First-principles data

second transition state in the aqueous oxidation of the Si-Si bond of SiH2(OH)-SiH2OH (a cluster model of silicon) by peracetic acid, 3 further explicit waters, etchant at 1 mol/L, multistep oxidation; at this point: Si-O forms, Si-Si breaks and O-O breaks by ωB97M-V/SMD//B3LYP-D4 → Si-Si Wiberg bond order (bond to the leaving group) 0.75, intrinsic atomic orbital charge on the central Si 0.92 e, intrinsic atomic orbital charge on the leaving Si 0.79 e
single Au atom on suspended pristine single-layer h-BN, 6% biaxial tension applied by r2SCAN+rVV10 (remark: this method missed its lab check) → binding energy (at its deepest site, against the free atom, positive if bound) 0.67 eV, energy relative to the free atom (at the transition state for passing through) 4.94 eV, energy relative to bulk Au (at its deepest site) 3.15 eV, energy relative to bulk Au (at the transition state for passing through) 8.75 eV
InGaZnO4 with an amorphous structure, O atom (bonded to 2 In, 1 Ga and 1 Zn; 3.89 Å from the defect) at interstitial H (charge -1; as H on metal; nearest metals Ga at 1.5 Å, Zn at 2.3 Å, Ga at 2.5 Å, Ga at 2.9 Å and Zn at 3.0 Å) by r2SCAN (remark: not checked against measurements; a learned potential made the glass; the structure isn't a minimum in HSE06; usually not the lowest form at this charge; without the cell's charged background, about 0.2 eV higher per unit of positive charge; with the core hole its sign may differ) → initial-state O 1s binding-energy shift (relative to its element's mean in the defect-free film) 0.48 eV, initial-state O 1s binding-energy shift (relative to the same atom without the defect) 0.13 eV
an O vacancy in amorphous In-Ga oxide (In:Ga = 1:1) by HISS + transition-state theory with r2SCAN prefactors (remark: a learned potential made the glass; not checked against measurements) → standard deviation over samples of the activation energy of the defect's diffusivity (charge +2, 100 to 400 °C) 0.32 eV
low-density non-crystalline SiO2, one He atom by transition-state theory on rev-vdW-DF2 on r2SCAN+rVV10 geometries (remark: not checked against measurements; the glass is a bond-switching model; may be far too high, as there is hardly a barrier; uncertain by an order of magnitude or more; a real film may be far more permeable; in some cells what the saddle joins is unconfirmed, or the top is approximate, as no saddle converged) → log10 of the permeability in mol/(m s Pa) (dilute gas, 25 °C, median over 5 cells) -12.2, log10 of the permeability in mol/(m s Pa) (dilute gas, 200 °C, median over 5 cells) -12.3, log10 of the permeability in mol/(m s Pa) (dilute gas, 400 °C, median over 5 cells) -12.3, log10 of the permeability in mol/(m s Pa) (dilute gas, 900 °C, median over 5 cells) -12.2
GaN (gallium nitride) in P6_3mc, wurtzite, (0001)[1-100] shear at a fixed hydrostatic pressure of 4 GPa, other stress components relaxed, stress and strain relative to the hydrostatic state by r2SCAN → true shear stress (at 1.4% shear strain) 1.34 GPa, true shear stress (at 3.5% shear strain) 3.36 GPa, true shear stress (at 7% shear strain) 6.65 GPa, true shear stress (at 10.5% shear strain) 9.75 GPa, true shear stress (at 14% shear strain) 12.6 GPa, true shear stress (at 17.5% shear strain) 15.0 GPa
[Ce(C2O4)(H2O)6]⁺(aq) + C2O4²⁻(aq) ⇌ [Ce(C2O4)2(H2O)4]⁻(aq) + 2 H2O, ligand, in any protonation state: oxalate by ωB97M-V/C-PCM//B3LYP-D4 with no outer waters (remark: the same calculation in ωB97M-V/SMD missed its lab check) → log10 of the binding constant at 25 °C 18.7
Si (silicon) in Fd-3m, (210) cleavage, stepped fracture surface, in-plane cell vectors of 6.66 and 10.18 Å at 103° to each other by r2SCAN (remark: not checked against measurements) → relaxed work of separation (both faces together, for the lowest structure found in r2SCAN) 3.25 J/m²